{"formula": "CuNbO3F", "sg": "P-1", "case": "temperature: 300, mass of: Nb, mass: 184.0", "xc": "Boltzmann equation in the hybrid HSE06, with Nb's mass set to 184", "mean width of the phonons, as a share of their frequency, at 300 K by the Boltzmann equation in HSE06, with one element's mass changed [%]": 2.12, "share of the lattice thermal conductivity that is tunnelling between modes at 300 K by the Boltzmann equation in HSE06, with one element's mass changed [%]": 6.28, "share of the heat-carrying phonons' scattering that is by four-phonon collisions at 300 K by the Boltzmann equation in HSE06, with one element's mass changed [%]": 12.2, "free path beyond which half of the heat is carried at 300 K by the Boltzmann equation in HSE06, with one element's mass changed [nm]": 32.6}
{"formula": "ordered TiSn0.5Si1.5", "sg": "Pmmn", "xc": "PBEsol", "phonon-limited resistivity at 300 K along the best direction [μΩ cm]": 20.55, "ratio of the highest to the lowest resistivity by direction": 4.09, "phonon-limited resistivity at 77 K by Ziman's formula [μΩ cm]": 2.75, "rise of the phonon-limited resistivity with temperature at 300 K [% per K]": 0.406, "Drude lifetime of the electrons at 300 K [fs]": 24.2, "plasma energy in PBEsol [eV]": 2.62}